{"compound": "FeCoNi6", "space_group": "Fm-3m", "method": "r2SCAN meta-GGA", "formation energy [eV/atom]": -0.06}
{"compound": "ZrTiAg", "system": "(101) film, ≈10 Å thick, Ag → Zn substitution at the outermost Ag sites", "method": "HSE06 hybrid DFT", "net magnetic moment [μB/atom]": 0.15}
{"compound": "SrAg2GaSi", "system": "(100) film, film thickness ~9 Å, plane indexed on the ordered lattice, Au replacing the outermost Ag atoms", "method": "HSE06 hybrid DFT", "work function [eV]": 3.45}
{"compound": "ZrReSe4", "system": "sheet", "method": "HSE06 hybrid DFT", "density of states within about 0.4 eV of the Fermi level [states/eV per atom]": 0.311}
{"compound": "NiPdZn10", "space_group": "Imm2", "method": "DFT-LDA", "density of states within about 0.4 eV of the Fermi level [states/eV per atom]": 0.283}
{"compound": "Mg4La2IrRh", "space_group": "Amm2", "method": "r²SCAN+SOC", "density of states within about 0.2 eV of the Fermi level [states/eV per atom]": 0.657}
{"compound": "HfZr12Al3", "space_group": "P4/mmm", "system": "neutral Zr vacancy (site 5 of 5), 32-atom cell, from the pure elements", "method": "r²SCAN+SOC", "formation energy [eV]": 2.31}
{"compound": "CdIn2SiAs4", "space_group": "I-42m", "system": "neutral antisite Cd on the In sublattice, periodic cell with 32 atoms", "method": "HSE06 hybrid DFT", "computed widest gap near the Fermi level [eV]": 0.895, "computed gap between filled and empty levels [eV]": 0.000}
{"compound": "HfTi2N3", "space_group": "P-1", "system": "neutral Ti vacancy defect (site 2 of 2), 24-atom supercell, referenced to the pure elements", "method": "optB88-vdW", "remark": "doubtful: it includes the strain energy of another functional's geometry", "formation energy [eV]": 3.31}
{"compound": "MoSiC2 (11-20) surface", "space_group": "R3m", "system": "slab thickness = 7.7 Å", "method": "r2SCAN meta-GGA", "density of states within about 0.2 eV of the Fermi level [states/eV per atom]": 0.429}
{"compound": "Hf2TiNi", "space_group": "P4/mmm", "method": "DFT-LDA", "remark": "doubtful: it includes the strain energy of another functional's geometry", "formation energy [eV/atom]": -0.20}
{"compound": "Sc3Te4", "space_group": "Cmmm", "system": "Br incorporated on the Te sublattice (5-fold site), 1 in every 16 substituted", "method": "HSE06 hybrid DFT", "remark": "doubtful: it includes the strain energy of another functional's geometry", "substitution energy [eV]": 0.50}
{"compound": "MoNiB2 (110) surface", "space_group": "P21/m", "system": "slab thickness = 11.6 Å", "method": "MACE-MPA-0 (machine-learned potential)", "surface energy [J/m2]": 2.77}
{"compound": "La2RhPtP2", "space_group": "P3m1", "method": "r²SCAN+SOC", "density of states within about 0.4 eV of the Fermi level [states/eV per atom]": 0.446}
{"compound": "LaPtBi (lanthanum platinum bismuthide)", "space_group": "P63mc", "system": "neutral Pt vacancy defect, 54-atom supercell, referenced to the pure elements", "method": "SG4", "remark": "doubtful: it includes the strain energy of another functional's geometry", "formation energy [eV]": 1.05}
{"compound": "SiS2 (silicon disulfide)", "space_group": "P21/c", "method": "PET-MAD-S 1.6+D3(BJ) (machine-learned potential)", "shear modulus (Hill average) [GPa]": 11.31, "Young's modulus (Hill average) [GPa]": 28.27, "Poisson's ratio (Hill average)": 0.250}